Computed values

Crystal; Symmetry; System; Functional; Remark; Result
triclinic GdAg₇ZnSn₃Te₄Se₈; P1, triclinic; -; r2SCAN; -; ΔH_f -0.42 eV atom⁻¹
hexagonal Ru₅Si; P6̄2m, hexagonal; -; r2SCAN; -; "root-mean-square Fermi speed ⟨v_F²⟩^(1/2) 3.02 10⁵ m/s; plasma frequency ω_p along a 4.05 eV; plasma frequency ω_p along b 4.05 eV; ħω_p,c 4.37 eV"
CdInO(OH)2F; Cm; -; r2SCAN+rVV10; -; V/N 11.6 Å3/atom
CoPtP; Pmn21; -; r2SCAN; -; "volumetric mass density 12.17 g/cm3; decomposition energy (negative if stable) 20 meV/atom; atomization energy per atom 5.05 eV atom⁻¹; total DOS at the Fermi energy 0.23 per eV per atom"
orthorhombic Ti₈GaGe₂As; Pmm2, orthorhombic; without spin polarization; r2SCAN; -; ΔH_f -0.60 eV atom⁻¹
ThAg35; P-6m2; (10-10) surface; r2SCAN; -; surface formation energy 0.89 J m-2
monoclinic BaCaTiO₄; P2₁/c, monoclinic; -; r2SCAN; -; V/N 16.1 Å3/atom
Mg3Ta3N7; R3; (3-2-12) surface; r2SCAN; -; surface formation energy 1.28 J m-2
cubic Mn₇Co₁₆OsSi₈; Fm3̄m, cubic; -; r2SCAN; -; "largest atom-resolved magnetic moment 3.18 μB; saturation magnetic polarisation J_s 1.35 T; absolute spin polarisation at the Fermi level 100 %; energy gain of the FM state over the most stable alternative spin configuration 50 meV per magnetic atom"
cubic LiGa₃As₂Te₂; F4̄3m, cubic; -; r2SCAN+rVV10; -; "shear modulus G 26 GPa; tensile modulus 66 GPa"
trigonal MgTi₂CN₂; P3̄m1, trigonal; -; r2SCAN; -; "shear modulus G 177 GPa; tensile modulus 423 GPa"
rhombohedral CoSc₃O₆(112̄3) slab; R3̄, rhombohedral; without spin polarization; r2SCAN; may be polar; surface formation energy 1.64 J m-2
cubic NaPd₃; Pm3̄m, cubic; -; r2SCAN; -; "volumetric mass density 9.09 g/cm3; atomization energy per atom 3.36 eV atom⁻¹; total DOS at the Fermi energy 0.97 per eV per atom"
Ruddlesden-Popper K₃Mn₂F₇; -; -; r2SCAN+rVV10; -; calculated smallest direct band-gap energy E_g,dir 3.17 eV
monoclinic Mg₆Hf₉N₁₆(001) slab; P2, monoclinic; -; r2SCAN; may be polar; surface formation energy 1.45 J m-2
monoclinic Ga(NH₂)F₂; Cc, monoclinic; -; HSE06; -; calculated smallest direct band-gap energy E_g,dir 6.01 eV
trigonal RbCu₃Se₂; P3̄m1, trigonal; -; r2SCAN; -; V/N 27.2 Å3/atom
orthorhombic Hf₂Mo₂SiO₁₂; Pbcn, orthorhombic; -; r2SCAN; -; incompressibility 46 GPa
CuHg3Be3AlTe8; P-4; -; r2SCAN+rVV10; -; V/N 27.6 Å3/atom
tetragonal Cs₂MgS₂; P4̄m2, tetragonal; without spin polarization; r2SCAN+rVV10; -; V/N 30.1 Å3/atom
orthorhombic K₂GeAs₂; Ibam, orthorhombic; -; r2SCAN; -; "shear modulus G 11 GPa; tensile modulus 28 GPa"
tetragonal Ac₄Al₃CrO₁₂; P4/mmm, tetragonal; -; r2SCAN; -; calculated energy gap 2.49 eV
rhombohedral LaAg₃Se₃; R3̄, rhombohedral; -; r2SCAN+rVV10; -; incompressibility 48 GPa
orthorhombic Cs₂NaTaSe₄(013) slab; Fddd, orthorhombic; -; r2SCAN+rVV10; -; surface formation energy 0.23 J m-2
monoclinic K₂ZnB₂O₅; C2/c, monoclinic; -; r2SCAN, with faces that a learned potential relaxed and DFT didn't; -; energy of formation of a 5 nm nanocrystal based on surface slabs optimised with an ML potential instead of DFT -2.226 eV atom⁻¹
Ba2Sr4NiCoFeMo3O18; P3; -; r2SCAN; -; incompressibility 154 GPa
rhombohedral Sn₂O₃; R3̄, rhombohedral; -; G₀W₀@r2SCAN; -; calculated difference between the direct and fundamental G0W0 band gaps without excitonic effects 0.27 eV
cubic RaBa₃O₄; Pm3̄m, cubic; -; LDA; -; ΔH_f -2.76 eV atom⁻¹
orthorhombic W₃B; Cmcm, orthorhombic; -; r2SCAN; -; V/N 13.3 Å3/atom
rhombohedral KSmTe₂; R3̄m, rhombohedral; -; r2SCAN+rVV10; -; ΔH_f -1.67 eV atom⁻¹
orthorhombic Hf₃GaSi₂; Cmcm, orthorhombic; -; r2SCAN; -; V/N 17.4 Å3/atom
hexagonal HgNb₈P₄Se₈; P6̄m2, hexagonal; -; r2SCAN+rVV10; -; total magnetic moment per atom 0.00 μB/atom